Simulation summary

## amorphous InGaZnO4 (cooled at 270 K/ps), metal atom (of those within 4 Å) whose 1s level changes most at an O vacancy (charge +2)
r2SCAN ΔSCF results
remark: not checked against measurements; a learned potential made the glass; without the cell's charged background, about 0.2 eV higher per unit of positive charge; some sites aren't minima in HSE06; some sites include a lasting rearrangement of the glass
In 3d BE shift vs. the defect-free film's In mean (average of 13 In sites): 0.44 eV
In 3d CLS (min. of 13 In sites, site BE minus average In BE in the defect-free film): 0.02 eV
shift in In 3d core-electron binding energy (ΔCEBE) from the In average of the film without defects, maximum of 13 indium sites: 0.85 eV
mean shift in In 3d core-electron binding energy (ΔCEBE) across the 4 sites whose first coordination shell is 4 O, measured from the In average in the defect-free film: 0.62 eV
mean shift in In 3d core-electron binding energy (ΔCEBE) across the 7 sites whose first coordination shell is 5 O, measured from the In average in the defect-free film: 0.33 eV